Simulation summary

SrLa4Pt4 [I4/m]
functional: DFT-r2SCAN
mean atomic volume: 30.8 Å³ per atom

MgCd2Hf3N6 [P31m]
functional: SevenNet-l3i5 (machine-learned potential)
mean atomic volume: 13.4 Å³ per atom

RbAgS3 [C2/c]
functional: DFT-r2SCAN
mean atomic volume: 27.2 Å³ per atom

ordered In0.75Al0.25As0.5Sb0.5 [P3m1]
functional: DFT-PBEsol
mean atomic volume: 29.9 Å³ per atom